[HSEsol] Mg4AlSn (P4/mmm): DOS near E_F (about ±0.4 eV) = 0.293 states/eV per atom
[r2SCAN] monoclinic Y6CoCu5 (C2/m, no. 12), Au replacing Cu (site 2 of 3), 1 in 10: length of lattice vector a = 8.459 angstrom, lattice constant b = 14.63 angstrom, c = 4.887 angstrom, average distance from the dopant site to its 8 nearest neighbors = 3.025 angstrom, relative change in mean atomic volume = 1.083 %
[MACE-MPA-0 (machine-learned potential)] orthorhombic YCuS2 (Pnma, no. 62), As replacing S (4-fold site), 1 in 16: substitution energy E_sub = 2.1 eV
[PBEsol] hexagonal Zn3SeTe2 (P6_3mc, no. 186): compression modulus = 54 GPa
[rVV10] Hf4TiSSe9 (Cm), sheet, 2 layers: conduction band minimum below the vacuum level = 5.4 eV
[r2SCAN] tetragonal Mn3CuAl4 (P4/mmm, no. 123), Zn replacing Mn (site 2 of 2), 1 in 12: DOS near E_F (about ±0.4 eV) = 0.409 states/eV per atom, spin polarization ratio near the Fermi energy = -20.88 %, total spin magnetic moment of the cell = 30.18 μB, highest spin magnetic moment among all atomic sites = 3.068 μB
[PBEsol+DMFT] Heusler MnCo2Sn, Ga replacing Sn, 25% Ga: largest long-lived d-shell local moment in the paramagnetic state = 3.564 μB, max. instantaneous d moment = 3.707 μB
[EAM (force field)] hexagonal CoNiCu2 (P-6m2, no. 187) (remark: without LO-TO splitting): highest-frequency Γ mode without LO–TO splitting = 289 1/cm
[OFR2] monoclinic PtPdSe4 (C2/m, no. 12), free-standing 2D crystal, 1 layer: calculated minimum vertical band gap = 1.093 eV
[HSE06] tetragonal SrPt2GaAl (I-4m2, no. 119), (100) face, 8.4 Å film: calculated VBM–CBM gap = 0.0 eV
[r²SCAN+D3(BJ)] Hf3PtSe8 (C2/m), sheet, 2 layers: calculated minimum vertical band gap = 0.923 eV
[PET-OMAD-S (machine-learned potential)] monoclinic TaV5C6 (C2/m, no. 12), (010) face, 4.4 Å film: γ_surf = 3.4 J m⁻²
[r2SCAN] orthorhombic Mg6Ga5Al (Immm, no. 71), (001) face, 12.8 Å film: average nearest-neighbor distance = 2.867 angstrom, vertical distance between the film's topmost and bottommost nuclei = 11.08 angstrom, shortest nearest-neighbor distance = 2.838 angstrom
[r²SCAN+SOC] BaAg6P2 (P4/mmm): DOS near E_F (about ±0.4 eV) = 0.241 states/eV per atom
[r2SCAN] silver tetrachloroaurate, neutral Cl monovacancy (1-fold site) in a sheet, 36-atom cell: conduction band minimum below the vacuum level = 6.2 eV
[LDA] hexagonal CaCuAs (P-6m2, no. 187), neutral O interstitial defect, 24-atom cell, from the pure elements (remark: doubtful: it includes the strain energy of another functional's geometry): formation energy E_f = -3.3 eV
[PBEsol] rock salt tin monoarsenide (Fm-3m, no. 225): DOS near E_F (about ±0.4 eV) = 0.354 states/eV per atom
[r²SCAN+D3(BJ)] CaCuBN (P4/nmm), neutral B vacancy, 32-atom cell: DOS near E_F (about ±0.4 eV) = 0.248 states/eV per atom
[HSE06] tetragonal Ta5Mo4 (I4/mmm, no. 139), (101) face, 12.1 Å film: calculated VBM–CBM gap = 0.0 eV
[HSE06] tetragonal MgCd2ZnS4 (I-4, no. 82), neutral Zn-on-Mg antisite defect, 32-atom cell: calculated largest energy gap near the Fermi level = 2.807 eV, calculated gap between the highest occupied and lowest unoccupied levels = 2.807 eV
[r²SCAN+D4] monoclinic K2S2O5 (P2_1/m, no. 11), neutral K monovacancy (site 2 of 2), 36-atom cell: total spin magnetic moment of the cell = 1 μB, highest spin magnetic moment among all atomic sites = 0.062 μB
[r2SCAN] tetragonal UCuBi2 (P4/nmm, no. 129) (remark: not the ground state): magnetic moment = 0.6 Bohr magnetons per atom
[r2SCAN] LaTeSe2O (P4/nmm): ΔE_f = -1.8 eV per atom
[PBEsol] Ti3Pt4Si4 (C2/m), neutral Pt interstitial, 33-atom cell: DOS near E_F (about ±0.4 eV) = 0.610 states/eV per atom
[r²SCAN+SOC] tetragonal Y4ZrN5 (I4/m, no. 87), neutral Zr-on-Y antisite defect, 30-atom cell: DOS near E_F (about ±0.4 eV) = 0.178 states/eV per atom
[r2SCAN] tetragonal ScAl2Si (P4/mmm, no. 123), Ga replacing Al, 1 in 16: DOS near E_F (about ±0.4 eV) = 0.372 states/eV per atom
[r²SCAN+D3(BJ)-ATM] monoclinic Cs2PdSb2 (C2/c, no. 15), Au replacing Pd, 1 in 6: substitution energy E_sub = 0.7 eV
[r2SCAN] monoclinic In2Al3P2As3 (C2, no. 5), (100) face, 4.5 Å film: conduction band minimum below the vacuum level = 4.8 eV
[HSE06+D3] monoclinic ScSb3Se4Te2 (Pm, no. 6): avg. distance from Te to its 3 NNs = 2.928 angstrom
[r²SCAN+SOC] TaRh3 (R-3m), (0001) surface, 17.7 Å film: work function φ = 4.9 eV
[HSE06] monoclinic zirconium(IV) oxide, Mo replacing Zr, 1 in 8: calculated gap between the highest occupied and lowest unoccupied levels = 3.044 eV, total spin magnetic moment of the cell = 2 μB, highest spin magnetic moment among all atomic sites = 1.280 μB
[HSE06] monoclinic FeAsO4 (P21/c), (010) surface, 12.2 Å film (remark: not the ground state): γ_surf = 0.7 J m⁻²